acetic acid adsorbed on Ge(100)-(2×1), with one Cl on each dimer atom, coverage 0.78 per nm², intact; r²SCAN+rVV10; shortest non-bonded adsorbate O to surface Ge distance: 3.01 Å; largest change in C–O bond distance upon adsorption: -0.025 Å; largest change in C-C bond length on adsorption: -0.004 Å; largest change in O–H bond distance upon adsorption: 0.003 Å